DFT results

OsRu3Se8 (R-3) | mBEEF (remark: doubtful: it includes the strain energy of another functional's geometry) | E_mix (ref. RuSe2 and OsSe2, both Pa-3) -1.028 meV per atom